amorphous InGaZnO4 quenched at 270 K/ps, O atom (bonded to 1 In, 2 Ga and 1 Zn; to 1 In, 1 Ga and 1 Zn without the defect; 2.75 Å from the defect) at an O vacancy holding two H (charge +2; as one H on metal and a hydroxyl; the missing O was bonded to 1 In, 1 Ga and 2 Zn; nearest metals Ga at 1.8 Å, Zn at 2.1 Å, In at 2.3 Å, Zn at 2.5 Å and Zn at 3.3 Å) | LAK on r²SCAN geometries (remark: such values missed their lab check; a learned potential made the glass) | ¹⁷O quadrupolar coupling constant C_Q 3.03 MHz
amorphous SiO2 with 4.1 OH/nm², isopropoxodimethylaluminium adsorbed on a full inhibitor layer of acetic acid (bound by AcOH + OH* → C2H3O2* + H2O; 3.4 per nm²), less one molecule per cell,, 1.45 nm² surface unit cell, gas-phase pressure of 10 Pa | transition-state theory on r²SCAN+rVV10 (remark: not checked against measurements; one patch of a glass that a learned potential made; the slab has a lower form; with estimated vibrations) | log10 of the equilibrium site occupancy (fraction of sites) by the intact molecule at 250 °C, neglecting reactions -2.4